Simulation summary

crystal & symmetry & case & functional & remark & result & measured \\
\hline
CuAu-ordered InGaSb$_2$ & - & - & PET-MAD-S 1.6 (machine-learned potential) & - & V/N 31.9 Å³ per atom & - \\
orthorhombic Hf$_2$Co$_3$GeSi$_3$ & Amm2 & - & MACE-MPA-0 (machine-learned potential) & - & ΔE$_f$ -0.50 eV/atom & - \\
hexagonal HfZr$_2$N$_3$ & P$\bar{6}$m2 & - & PBEsol & - & N(E) within ~0.4 eV of E$_F$ 0.254 states/eV per atom & - \\
monoclinic BiSb$_3$Te$_6$ & Cm & neutral antisite tellurium on the antimony sublattice (Te$_{Sb}$) (site 2 of 3), 30-site supercell & PBE+D3(BJ) & - & mean radial displacement of the defect's first coordination shell (positive outward) 0.026 Å; largest displacement of a host atom 0.148 Å & - \\
Sc2Al2SiO8 & C2/m & - & PBEsol & - & harmonic average of the effective mass of holes over crystal directions 1.823 m_0 & - \\
hcp Ag (11$\bar{2}$0) surface & - & thickness t = 7.3 Å & PBE & - & γ$_{surf}$ 0.84 J/m2 & Ag (Fm-3m): mean surface energy 1.13 J/m² (solid-vapor) \\
B20 CoSi (001) surface & P2$_1$3 & thickness t = 11.0 Å & LDA & doubtful: it includes the strain energy of another functional's geometry & γ$_{surf}$ 2.38 J/m2 & - \\
orthorhombic WMo & Ama2 & - & EAM (force field) & - & V/N 16.5 Å³ per atom & - \\
cubic Ta (111) surface & Im$\bar{3}$m & thickness t = 6.6 Å & LDA & - & N(E) within ~0.2 eV of E$_F$ 1.116 states/eV per atom & - \\
trigonal ZrSnS$_4$ & P3m1 & arsenic-for-sulfur substitution (As$_{S}$) (site 4 of 4), on 1 of 16 sublattice sites & PBE+D3(BJ) & - & lattice parameter a 3.647 Å; c-axis lattice parameter 11.71 Å; average nearest-neighbor distance at the 3-coordinate dopant site 2.736 Å; relative variation of the volume per atom 0.491 % & - \\
TiNbO$_4$ & - & film, in (010) orientation,, t$_{film}$ ≈ 10 Å, surface ∥ parent {110}_tet, S replacing the outermost O & r²SCAN & - & WF 5.19 eV & - \\
cubic CaSr$_3$ (111) surface & Pm$\bar{3}$m & thickness t = 3.4 Å & PBE & - & WF 2.65 eV & - \\
KF & Fm-3m & - & PBE & - & ΔE$_f$ -2.71 eV/atom & formation enthalpy -562.6 kJ/mol (298 K) \\
tetragonal CuO (101) surface & P4$_2$/mmc & thickness t = 5.1 Å & revPBE+D3(BJ) & - & N(E) within ~0.2 eV of E$_F$ 0.646 states/eV per atom & - \\
rock-salt BaO (001) surface & Fm$\bar{3}$m & thickness t = 13.7 Å & HSE06@PBE & - & electron affinity (EA) 0.92 eV & BaO (Fm-3m): electron affinity 1 eV \\
orthorhombic InGaAlP$_3$ & Imm2 & - & HSE06@PBE & - & calculated energy band gap 2.15 eV & - \\